Simulation summary

PET-MAD-S 1.6 (machine-learned potential) predicts that trigonal Ga2AlN2Sb in P3m1, trigonal has an atomic volume of 16.2 Å³/atom.